Simulation summary

compound  system  functional  remark  activation energy for molecular desorption from the Arrhenius equation at 250 °C [eV]  decadic logarithm of the molecular desorption rate constant in s⁻¹ at 150 °C  decadic logarithm of the molecular desorption rate constant in s⁻¹ at 250 °C  decadic logarithm of the molecular desorption rate constant in s⁻¹ at 350 °C  decadic logarithm of the molecular desorption rate constant in s⁻¹ at 450 °C
amorphous SiO2 with 4.1 OH per nm²  trimethoxy(phenyl)silane adsorbed, 1.45 nm² cell  transition-state theory on optB88-vdW//r2SCAN+rVV10  not checked against measurements; one patch of a glass that a learned potential made; the slab has a lower form  1.66  0.3  4.1  6.6  8.4